Simulation summary

Crystal & Space group & Functional & Remark & Result & lab value \\
\hline
CdAlSbSe & R3m & r2SCAN+rVV10 & - & lattice thermal conductivity along a at 300 K by the Boltzmann equation in r2SCAN 9.31 W/(m K); lattice thermal conductivity along b at 300 K by the Boltzmann equation in r2SCAN 9.31 W/(m K); lattice thermal conductivity along c at 300 K by the Boltzmann equation in r2SCAN 7.62 W/(m K); free path beyond which half of the heat is carried at 300 K by the Boltzmann equation in r2SCAN 71.3 nm; mean lattice thermal conductivity with one isotope of each element at 300 K by the Boltzmann equation in r2SCAN 8.93 W/(m K); share of the heat-carrying phonons' scattering that is by four-phonon collisions at 300 K by the Boltzmann equation in r2SCAN 20.2 % & - \\
Cu$_3$Se$_2$S & Cmcm & r2SCAN & without scattering by electrons; metallic, and in good metals electrons carry most of the heat; the lattice part leaves out scattering by electrons, so may be too high & lattice thermal conductivity along a at 300 K by the Boltzmann equation in r2SCAN 3.20 W/(m K); lattice thermal conductivity along b at 300 K by the Boltzmann equation in r2SCAN 2.92 W/(m K); lattice thermal conductivity along c at 300 K by the Boltzmann equation in r2SCAN 1.10 W/(m K); mean lattice thermal conductivity with one isotope of each element at 300 K by the Boltzmann equation in r2SCAN 2.42 W/(m K); lattice thermal conductivity in its best direction at 300 K by the Boltzmann equation in r2SCAN 3.20 W/(m K) & - \\
grossite CaAl$_4$O$_7$ & - & r2SCAN & - & lattice thermal conductivity along a at 300 K by the Boltzmann equation in r2SCAN 8.82 W/(m K); lattice thermal conductivity along b at 300 K by the Boltzmann equation in r2SCAN 8.03 W/(m K); lattice thermal conductivity along c at 300 K by the Boltzmann equation in r2SCAN 11.86 W/(m K); free path beyond which half of the heat is carried at 300 K by the Boltzmann equation in r2SCAN 39.4 nm; mean lattice thermal conductivity with one isotope of each element at 300 K by the Boltzmann equation in r2SCAN 9.73 W/(m K); share of the heat-carrying phonons' scattering that is by four-phonon collisions at 300 K by the Boltzmann equation in r2SCAN 6.3 % & - \\
Cu$_2$BeGeTe$_4$ & I-4 & r2SCAN+rVV10 & - & lattice thermal conductivity along a at 300 K by the Boltzmann equation in r2SCAN 12.97 W/(m K); lattice thermal conductivity along b at 300 K by the Boltzmann equation in r2SCAN 12.97 W/(m K); lattice thermal conductivity along c at 300 K by the Boltzmann equation in r2SCAN 12.02 W/(m K); free path beyond which half of the heat is carried at 300 K by the Boltzmann equation in r2SCAN 177.9 nm; mean lattice thermal conductivity with one isotope of each element at 300 K by the Boltzmann equation in r2SCAN 13.05 W/(m K); share of the heat-carrying phonons' scattering that is by four-phonon collisions at 300 K by the Boltzmann equation in r2SCAN 13.0 % & - \\
ordered Sn$_{0.875}$Ge$_{0.125}$O$_2$ & Immm & r2SCAN & - & lattice thermal conductivity along a at 300 K by the Boltzmann equation in r2SCAN 25.29 W/(m K); lattice thermal conductivity along b at 300 K by the Boltzmann equation in r2SCAN 24.39 W/(m K); lattice thermal conductivity along c at 300 K by the Boltzmann equation in r2SCAN 28.99 W/(m K); free path beyond which half of the heat is carried at 300 K by the Boltzmann equation in r2SCAN 73.3 nm; mean lattice thermal conductivity with one isotope of each element at 300 K by the Boltzmann equation in r2SCAN 27.26 W/(m K); share of the heat-carrying phonons' scattering that is by four-phonon collisions at 300 K by the Boltzmann equation in r2SCAN 4.0 % & - \\
Rb$_3$AlO$_3$ & C2/m & r2SCAN & - & lattice thermal conductivity along a at 300 K by the Boltzmann equation in r2SCAN 1.20 W/(m K); lattice thermal conductivity along b at 300 K by the Boltzmann equation in r2SCAN 0.82 W/(m K); lattice thermal conductivity along c at 300 K by the Boltzmann equation in r2SCAN 0.98 W/(m K); free path beyond which half of the heat is carried at 300 K by the Boltzmann equation in r2SCAN 4.6 nm; mean lattice thermal conductivity with one isotope of each element at 300 K by the Boltzmann equation in r2SCAN 1.04 W/(m K); share of the heat-carrying phonons' scattering that is by four-phonon collisions at 300 K by the Boltzmann equation in r2SCAN 18.3 % & - \\
B3 AlSb & - & r2SCAN & - & lattice thermal conductivity along a at 300 K by the Boltzmann equation in r2SCAN 61.27 W/(m K); lattice thermal conductivity along b at 300 K by the Boltzmann equation in r2SCAN 61.27 W/(m K); lattice thermal conductivity along c at 300 K by the Boltzmann equation in r2SCAN 61.27 W/(m K); free path beyond which half of the heat is carried at 300 K by the Boltzmann equation in r2SCAN 344.5 nm; mean lattice thermal conductivity with one isotope of each element at 300 K by the Boltzmann equation in r2SCAN 64.79 W/(m K); share of the heat-carrying phonons' scattering that is by four-phonon collisions at 300 K by the Boltzmann equation in r2SCAN 23.7 % & thermal conductivity 0.57 W/(cm K) (cubic, 300 K), thermal conductivity 60 W/(m K) (298 K, undoped) \\
Sc$_2$O$_3$ & R-3c & r2SCAN & - & lattice thermal conductivity along a at 300 K by the Boltzmann equation in r2SCAN 15.52 W/(m K); lattice thermal conductivity along b at 300 K by the Boltzmann equation in r2SCAN 15.52 W/(m K); lattice thermal conductivity along c at 300 K by the Boltzmann equation in r2SCAN 15.52 W/(m K); free path beyond which half of the heat is carried at 300 K by the Boltzmann equation in r2SCAN 50.8 nm; mean lattice thermal conductivity with one isotope of each element at 300 K by the Boltzmann equation in r2SCAN 15.53 W/(m K); share of the heat-carrying phonons' scattering that is by four-phonon collisions at 300 K by the Boltzmann equation in r2SCAN 3.5 % & Sc2O3 (Ia-3): thermal conductivity 18 W/(m K) (single crystal, undoped); Sc2O3 (cubic, Ia-3): thermal conductivity 18 W/(m K) \\
Lu$_3$Au$_3$Sb$_4$ & I-43d & r2SCAN & - & lattice thermal conductivity along a at 300 K by the Boltzmann equation in r2SCAN 0.96 W/(m K); lattice thermal conductivity along b at 300 K by the Boltzmann equation in r2SCAN 0.96 W/(m K); lattice thermal conductivity along c at 300 K by the Boltzmann equation in r2SCAN 0.96 W/(m K); free path beyond which half of the heat is carried at 300 K by the Boltzmann equation in r2SCAN 36.8 nm; mean lattice thermal conductivity with one isotope of each element at 300 K by the Boltzmann equation in r2SCAN 1.01 W/(m K); share of the heat-carrying phonons' scattering that is by four-phonon collisions at 300 K by the Boltzmann equation in r2SCAN 6.2 % & - \\
ordered ZnSe$_{0.75}$S$_{0.25}$ & R3m & r2SCAN & - & lattice thermal conductivity along a at 300 K by the Boltzmann equation in r2SCAN 16.01 W/(m K); lattice thermal conductivity along b at 300 K by the Boltzmann equation in r2SCAN 16.01 W/(m K); lattice thermal conductivity along c at 300 K by the Boltzmann equation in r2SCAN 14.35 W/(m K); free path beyond which half of the heat is carried at 300 K by the Boltzmann equation in r2SCAN 214.6 nm; mean lattice thermal conductivity with one isotope of each element at 300 K by the Boltzmann equation in r2SCAN 16.13 W/(m K); share of the heat-carrying phonons' scattering that is by four-phonon collisions in r2SCAN at 300 K 14.2 % & - \\
CuAlSeS & I2$_1$2$_1$2$_1$ & r2SCAN & - & lattice thermal conductivity along a at 300 K by the Boltzmann equation in r2SCAN 5.19 W/(m K); lattice thermal conductivity along b at 300 K by the Boltzmann equation in r2SCAN 5.00 W/(m K); lattice thermal conductivity along c at 300 K by the Boltzmann equation in r2SCAN 5.11 W/(m K); free path beyond which half of the heat is carried at 300 K by the Boltzmann equation in r2SCAN 144.5 nm; mean lattice thermal conductivity with one isotope of each element at 300 K by the Boltzmann equation in r2SCAN 5.13 W/(m K); share of the heat-carrying phonons' scattering that is by four-phonon collisions at 300 K by the Boltzmann equation in r2SCAN 13.8 % & - \\
FeCrTeO6 & P42nm & r2SCAN & without scattering by spins & lattice thermal conductivity along a at 300 K by the Boltzmann equation in r2SCAN 20.32 W/(m K); lattice thermal conductivity along b at 300 K by the Boltzmann equation in r2SCAN 20.32 W/(m K); lattice thermal conductivity along c at 300 K by the Boltzmann equation in r2SCAN 21.90 W/(m K); mean lattice thermal conductivity with one isotope of each element at 300 K by the Boltzmann equation in r2SCAN 21.20 W/(m K); lattice thermal conductivity in its best direction at 300 K by the Boltzmann equation in r2SCAN 21.90 W/(m K) & - \\
Ho3ScO6 & R-3 & r2SCAN & - & lattice thermal conductivity along a at 300 K by the Boltzmann equation in r2SCAN 12.94 W/(m K); lattice thermal conductivity along b at 300 K by the Boltzmann equation in r2SCAN 12.94 W/(m K); lattice thermal conductivity along c at 300 K by the Boltzmann equation in r2SCAN 11.35 W/(m K); free path beyond which half of the heat is carried at 300 K by the Boltzmann equation in r2SCAN 135.0 nm; mean lattice thermal conductivity with one isotope of each element at 300 K by the Boltzmann equation in r2SCAN 12.41 W/(m K); share of the heat-carrying phonons' scattering that is by four-phonon collisions at 300 K by the Boltzmann equation in r2SCAN 2.5 % & - \\
Rb$_2$MgTe$_2$ & Ibam & r2SCAN & - & lattice thermal conductivity along a at 300 K by the Boltzmann equation in r2SCAN 0.58 W/(m K); lattice thermal conductivity along b at 300 K by the Boltzmann equation in r2SCAN 0.49 W/(m K); lattice thermal conductivity along c at 300 K by the Boltzmann equation in r2SCAN 1.03 W/(m K); free path beyond which half of the heat is carried at 300 K by the Boltzmann equation in r2SCAN 11.7 nm; mean lattice thermal conductivity with one isotope of each element at 300 K by the Boltzmann equation in r2SCAN 0.71 W/(m K); share of the heat-carrying phonons' scattering that is by four-phonon collisions at 300 K by the Boltzmann equation in r2SCAN 15.0 % & - \\
BiInTe & Pnma & r2SCAN+rVV10 & - & lattice thermal conductivity along a at 300 K by the Boltzmann equation in r2SCAN 1.86 W/(m K); lattice thermal conductivity along b at 300 K by the Boltzmann equation in r2SCAN 4.19 W/(m K); lattice thermal conductivity along c at 300 K by the Boltzmann equation in r2SCAN 1.15 W/(m K); free path beyond which half of the heat is carried at 300 K by the Boltzmann equation in r2SCAN 49.2 nm; mean lattice thermal conductivity with one isotope of each element at 300 K by the Boltzmann equation in r2SCAN 2.41 W/(m K); share of the heat-carrying phonons' scattering that is by four-phonon collisions at 300 K by the Boltzmann equation in r2SCAN 11.1 % & - \\
La$_2$AgP$_2$O & C2/m & r2SCAN & - & lattice thermal conductivity along a at 300 K by the Boltzmann equation in r2SCAN 1.74 W/(m K); lattice thermal conductivity along b at 300 K by the Boltzmann equation in r2SCAN 4.54 W/(m K); lattice thermal conductivity along c at 300 K by the Boltzmann equation in r2SCAN 2.28 W/(m K); free path beyond which half of the heat is carried at 300 K by the Boltzmann equation in r2SCAN 35.2 nm; mean lattice thermal conductivity with one isotope of each element at 300 K by the Boltzmann equation in r2SCAN 2.85 W/(m K); share of the heat-carrying phonons' scattering that is by four-phonon collisions at 300 K by the Boltzmann equation in r2SCAN 7.7 % & - \\
K$_2$S$_3$ & Cmc2$_1$ & r2SCAN & - & lattice thermal conductivity along a at 300 K by the Boltzmann equation in r2SCAN 0.96 W/(m K); lattice thermal conductivity along b at 300 K by the Boltzmann equation in r2SCAN 1.00 W/(m K); lattice thermal conductivity along c at 300 K by the Boltzmann equation in r2SCAN 0.80 W/(m K); free path beyond which half of the heat is carried at 300 K by the Boltzmann equation in r2SCAN 8.0 nm; mean lattice thermal conductivity with one isotope of each element at 300 K by the Boltzmann equation in r2SCAN 0.92 W/(m K); share of the heat-carrying phonons' scattering that is by four-phonon collisions at 300 K by the Boltzmann equation in r2SCAN 14.2 % & - \\
MgCdTe2 & P-4m2 & r2SCAN & - & lattice thermal conductivity along a at 300 K by the Boltzmann equation in r2SCAN 6.21 W/(m K); lattice thermal conductivity along b at 300 K by the Boltzmann equation in r2SCAN 6.21 W/(m K); lattice thermal conductivity along c at 300 K by the Boltzmann equation in r2SCAN 5.38 W/(m K); free path beyond which half of the heat is carried at 300 K by the Boltzmann equation in r2SCAN 109.1 nm; mean lattice thermal conductivity with one isotope of each element at 300 K by the Boltzmann equation in r2SCAN 6.08 W/(m K); share of the heat-carrying phonons' scattering that is by four-phonon collisions at 300 K by the Boltzmann equation in r2SCAN 21.6 % & - \\
Sc$_2$GeP & Cmcm & r2SCAN & without scattering by electrons; metallic, and in good metals electrons carry most of the heat; the lattice part leaves out scattering by electrons, so may be too high & lattice thermal conductivity along a at 300 K by the Boltzmann equation in r2SCAN 18.10 W/(m K); lattice thermal conductivity along b at 300 K by the Boltzmann equation in r2SCAN 6.04 W/(m K); lattice thermal conductivity along c at 300 K by the Boltzmann equation in r2SCAN 18.28 W/(m K); mean lattice thermal conductivity with one isotope of each element at 300 K by the Boltzmann equation in r2SCAN 14.74 W/(m K); lattice thermal conductivity in its best direction at 300 K by the Boltzmann equation in r2SCAN 18.28 W/(m K) & - \\
scheelite-type ZrGeO$_4$ & - & r2SCAN & - & lattice thermal conductivity along a at 300 K by the Boltzmann equation in r2SCAN 15.12 W/(m K); lattice thermal conductivity along b at 300 K by the Boltzmann equation in r2SCAN 15.12 W/(m K); lattice thermal conductivity along c at 300 K by the Boltzmann equation in r2SCAN 9.52 W/(m K); free path beyond which half of the heat is carried at 300 K by the Boltzmann equation in r2SCAN 33.4 nm; mean lattice thermal conductivity with one isotope of each element at 300 K by the Boltzmann equation in r2SCAN 13.55 W/(m K); share of the heat-carrying phonons' scattering that is by four-phonon collisions at 300 K by the Boltzmann equation in r2SCAN 2.1 % & - \\
LiCuIn$_2$Se$_4$ & I-4 & r2SCAN+rVV10 & - & lattice thermal conductivity along a at 300 K by the Boltzmann equation in r2SCAN 5.56 W/(m K); lattice thermal conductivity along b at 300 K by the Boltzmann equation in r2SCAN 5.56 W/(m K); lattice thermal conductivity along c at 300 K by the Boltzmann equation in r2SCAN 5.96 W/(m K); free path beyond which half of the heat is carried at 300 K by the Boltzmann equation in r2SCAN 116.6 nm; mean lattice thermal conductivity with one isotope of each element at 300 K by the Boltzmann equation in r2SCAN 5.76 W/(m K); share of the heat-carrying phonons' scattering that is by four-phonon collisions in r2SCAN with dispersion forces at 300 K 20.3 % & - \\
beta-GeS$_2$ & - & r2SCAN+rVV10 & - & lattice thermal conductivity along a at 300 K by the Boltzmann equation in r2SCAN 1.69 W/(m K); lattice thermal conductivity along b at 300 K by the Boltzmann equation in r2SCAN 1.64 W/(m K); lattice thermal conductivity along c at 300 K by the Boltzmann equation in r2SCAN 0.53 W/(m K); free path beyond which half of the heat is carried at 300 K by the Boltzmann equation in r2SCAN 16.0 nm; mean lattice thermal conductivity with one isotope of each element at 300 K by the Boltzmann equation in r2SCAN 1.33 W/(m K); share of the heat-carrying phonons' scattering that is by four-phonon collisions at 300 K by the Boltzmann equation in r2SCAN 17.3 % & - \\
CuMg$_{30}$AlO$_{32}$ & P4/mmm & r2SCAN & - & lattice thermal conductivity along a at 300 K by the Boltzmann equation in r2SCAN 21.62 W/(m K); lattice thermal conductivity along b at 300 K by the Boltzmann equation in r2SCAN 21.62 W/(m K); lattice thermal conductivity along c at 300 K by the Boltzmann equation in r2SCAN 20.13 W/(m K); free path beyond which half of the heat is carried at 300 K by the Boltzmann equation in r2SCAN 133.5 nm; mean lattice thermal conductivity with one isotope of each element at 300 K by the Boltzmann equation in r2SCAN 21.84 W/(m K); share of the heat-carrying phonons' scattering that is by four-phonon collisions at 300 K by the Boltzmann equation in r2SCAN 6.0 % & - \\
PSe$_2$ & P2$_1$ & r2SCAN+rVV10 & - & lattice thermal conductivity along a at 300 K by the Boltzmann equation in r2SCAN 0.98 W/(m K); lattice thermal conductivity along b at 300 K by the Boltzmann equation in r2SCAN 0.67 W/(m K); lattice thermal conductivity along c at 300 K by the Boltzmann equation in r2SCAN 0.96 W/(m K); free path beyond which half of the heat is carried at 300 K by the Boltzmann equation in r2SCAN 19.6 nm; mean lattice thermal conductivity with one isotope of each element at 300 K by the Boltzmann equation in r2SCAN 0.91 W/(m K); share of the heat-carrying phonons' scattering that is by four-phonon collisions at 300 K by the Boltzmann equation in r2SCAN 8.0 % & - \\